{"compound": "α-cristobalite SiO2(101) with a single-silanol density of 4.9 nm⁻²", "system": "reaction Al-O-H* + InMe3 → Al-O-InMe2* + CH4 (next cycle's ligand exchange; following O-H* + AlMe3 → O-AlMe2* + CH4 and then O-AlMe2* + H2O → O-AlMe(OH)* + CH4 and then O-AlMe(OH)* + H2O → O-Al(OH)2* + CH4; the grafted Al is bonded to one O and one OH of the surface), slab area 1.63 nm² per cell", "method": "rev-vdW-DF2//r²SCAN+rVV10", "remark": "r2SCAN+rVV10 missed its lab check on barriers; the reference surface relaxed to a lower form; the starting fragment isn't quite the equation's", "energy barrier relative to the adsorbed reactants [eV]": 0.36, "energy of the activated complex with the isolated reactants taken as zero [eV]": -0.60, "reverse energy barrier from the product state before desorption [eV]": 1.53}